Computed values

- orthorhombic Rh₂Sb (space group Pnma, #62), crystal structure from r2SCAN, cell edges b, a, c in order of increasing length: LAK + Boltzmann transport with a constant mean free path (remark: the same calculation in r2SCAN missed its lab check) apparent carrier conc. n_Hall at 295 K (from magnitude of avg. RH) 1.75 ×10²² cm⁻³, μH/λ at 295 K (mean free path λ in nm) 1.69 cm² V⁻¹ s⁻¹